Simulation summary

Task: estimate the GGA-PBEsol result for the band of the Ge-H stretch of GeH bonded to Ge and two Si (one mode per cell) at the reacting site after the step SbH3(g) → SbH2* + H* (at the two atoms of one dimer (bare Ge and bare Ge)) on Si(001)-2×1 with all other surface sites capped by H (2.4 nm² surface cell) (remark: the product may have lower forms).
Answer: harmonic frequency 2002 cm⁻¹